DFT results

According to PBE+D4, In5GaAs2PSb3 [Pm] (remark: doubtful: it includes the strain energy of another functional's geometry) has a ΔE_mix vs. Pm In5GaAs3Sb3 and Pm In5GaP3Sb3 of -1.381 meV per atom.